Computed values

At the r²SCAN with HSE06 band edges level, Ti on Al's site in sillimanite (Al2SiO5) (space group Pnma) (site 4c at 0.15 0.25 0.36) shows an ε(1+/0) − Ev of 4.43 eV and a donor ionization energy (1+/0) of 2.64 eV. At the r²SCAN with HSE06 band edges level, carbon incorporated on the nitrogen sublattice in Al17O21N3 (space group P1, #1) (Wyck. 1a, frac. coords. 0.48 0.24 0.51, most defect-favoring growth limit) shows a formation energy (EF = Eg/2) of 2.30 eV. At the DFT-HSE06 level, a native cadmium interstitial in ordered Mg0.5Cd0.5Te (space group P-4m2, #115) (remark: further charges may be stable) shows an ε(2+/1+) − Ev of 1.67 eV, an Ec − ε(2+/1+) of 0.70 eV, an ε(1+/0) − Ev of 1.87 eV and a donor ionization energy (1+/0) of 0.50 eV. As measured, CdS (P63mc) has a defect level below the conduction band of 32.7 meV (for Cl, donor, S site). According to DFT-HSE06, chlorine incorporated on the sulfur sublattice in wurtzite cadmium sulfide (remark: further charges may be stable) has an ε(1+/0) − Ev of 2.20 eV and a donor ionization energy (1+/0) of 0.03 eV. At the r²SCAN+rVV10 level, the BaBi2S4(130) surface (space group Cmcm, #63) (BaS-terminated, with 2 S beneath, from the bulk band edges) shows an electron affinity χ of 3.50 eV. According to HSE06 on a learned potential's paths, Cu_i diffusion in Cu2CoSiS4 (space group I-42m, #121) (ion charge: 1, path: the easiest) has a diffusion energy barrier of 0.29 eV. According to DFT-r2SCAN, the (100) surface of Ta3S5 (space group P1) (ending in S over S, Ta and S and, on the other side, ending in TaS over S and TaS) has an avg. surface energy γs of 0.94 J/m2 and an isotropic part of the mean tensile surface stress of 0.9 N/m. According to r²SCAN with HSE06 band edges, magnesium incorporated on the lutetium sublattice in X1-LSO (Wyckoff 4e, x = 0.03, y = 0.12, z = 0.23) (remark: further charges may be stable) has a number of unpaired electrons in the 0 charge state of 1 and a number of unpaired electrons in the -1 charge state of 0.00. According to r²SCAN with HSE06 band edges, O vacancy in SrBi2Ta2O9 (space group Aea2) (site 4a at 0 0 0.49, in the growth that favours it most) (remark: further charges may be stable; By its imaginary polar vibration the perfect crystal would distort at 0 K, and these numbers are for the undistorted form) has a formation energy in the +2 charge state with the Fermi level at the valence band maximum of -4.03 eV, a formation energy in the +1 charge state with the Fermi level at the valence band maximum of -0.34 eV and a formation energy in the 0 charge state with the Fermi level at the valence band maximum of 3.36 eV. At the r²SCAN+rVV10 with HSE06 band edges level, iron incorporated on the tungsten sublattice in tungsten disulfide (space group P-6m2, #187) (2h position, fractional coordinates 1/3, 2/3, 0.32, in the growth environment where the defect forms most easily) (remark: further charges may be stable) shows a formation energy (EF = Eg/2) of 2.15 eV. At the r²SCAN with HSE06 band edges level, B on Si's site in pseudocubic Si3P4 (space group P-43m) (in the growth that favours it most) (remark: further charges may be stable) shows a formation energy in the -1 charge state with the Fermi level at the valence band maximum of 2.31 eV. At the DFT-r2SCAN level, a neutral Te vacancy in Gd2Zn(SO4)2(TeO3)2 (space group P-1) (Te-rich) shows an E_form of 6.28 eV.